DFT results

Q: What does HISS give for monoclinic Mo₂S₁₀Ta₂W (space group Cm)?
A: The electronic DOS in a window of about ±0.4 eV centered on the Fermi energy is 0.212 states/eV per atom.

Q: What does PBEsol give for the V_{Pt}[0] defect (site 1 of 2) in orthorhombic Fe₂Pt₃ (space group Fdd2) (30-atom cell)?
A: The electronic DOS in a window of about ±0.4 eV centered on the Fermi energy is 0.889 states/eV per atom, the near-E_F spin polarization is -44.38 %, the net spin magnetic moment per cell is 42.6 μB and the largest atomic spin magnetic moment is 3.124 μB.

Task: estimate the HSE06 result for the V_{Cr}[0] defect (site 1 of 2) in orthorhombic C₄Cr₂MoW (space group Pmm2) (32-atom cell).
Answer: electronic DOS in a window of about ±0.4 eV centered on the Fermi energy 0.226 states/eV per atom

Task: estimate the r2SCAN result for the Ge_{Si} defect (next to 3 Co and 1 Ni) in rhombohedral CoHf₂NiSi₂ (space group R3m) (1 in 8).
Answer: electronic DOS in a window of about ±0.4 eV centered on the Fermi energy 0.746 states/eV per atom, near-E_F spin polarization -33.82 %, net spin magnetic moment per cell 3.605 μB and largest atomic spin magnetic moment 0.764 μB

Q: What does PBEsol give for the V_{Mg}[0] defect (site 2 of 3) in tetragonal Mg₅Zn (space group P4/mmm) (54-atom cell)?
A: The electronic DOS in a window of about ±0.4 eV centered on the Fermi energy is 0.417 states/eV per atom.

Task: estimate the r2SCAN result for FeB-type HfSi (space group Pnma).
Answer: electronic DOS in a window of about ±0.4 eV centered on the Fermi energy 0.254 states/eV per atom

Q: What does HSE06 give for Sr2Rh4CuSb3 (space group P-4m2)?
A: The electronic DOS in a window of about ±0.4 eV centered on the Fermi energy is 0.495 states/eV per atom.

Task: estimate the r2SCAN result for the V_{O}[0] defect in spinel Co₂LiO₄ (28-atom cell).
Answer: electronic DOS in a window of about ±0.4 eV centered on the Fermi energy 0.572 states/eV per atom, near-E_F spin polarization -52.81 %, net spin magnetic moment per cell 3.998 μB and largest atomic spin magnetic moment 1.361 μB

Q: What does r2SCAN give for cubic BiInRh (space group F4̄3m)?
A: The electronic DOS in a window of about ±0.4 eV centered on the Fermi energy is 0.422 states/eV per atom.

Task: estimate the HSE12 result for the Si_{Ge} defect (4-fold site) in tetragonal AlGe₃Pt₄Sr₂ (space group P4̄m2) (1 in 12).
Answer: electronic DOS in a window of about ±0.4 eV centered on the Fermi energy 0.405 states/eV per atom

Q: What does HSE06 give for the Ti_{Ni}[0] defect in tetragonal Al₂Cu₂NiPtTi₂ (space group P4̄m2) (32-atom cell)?
A: The electronic DOS in a window of about ±0.4 eV centered on the Fermi energy is 0.344 states/eV per atom, the near-E_F spin polarization is -9.36 %, the net spin magnetic moment per cell is 4.042 μB and the largest atomic spin magnetic moment is 1.361 μB.

Q: What does r2SCAN+SOC give for HfPdGe (space group P63mc)?
A: The electronic DOS in a window of about ±0.4 eV centered on the Fermi energy is 0.238 states/eV per atom.